First-principles data

optPBE-vdW run on In5NP4 (Cm), neutral interstitial indium (In_i), 30-atom cell, from the pure elements (remark: doubtful: it includes the strain energy of another functional's geometry) finished: ΔEf = 1.2 eV
GGA-PBEsol run on CsAuI4O12 (C2), neutral iodine vacancy (V_I) (site 1 of 2), 36-atom cell, from the pure elements finished: ΔEf = 3.7 eV
HSE06 hybrid DFT run on rubidium palladium fluoride RbPd2F5 (Imma), neutral palladium vacancy (V_Pd) (4-fold site), 32-atom cell, from the pure elements (remark: doubtful: it includes the strain energy of another functional's geometry) finished: ΔEf = -2.8 eV
PET-OMAD-S (machine-learned potential) run on Hg2AsCl2 (C2/m), neutral chlorine vacancy (V_Cl) (site 2 of 3), 40-atom cell, from the pure elements (remark: doubtful: a label or description may not fit the structure that was computed) finished: ΔEf = 1.0 eV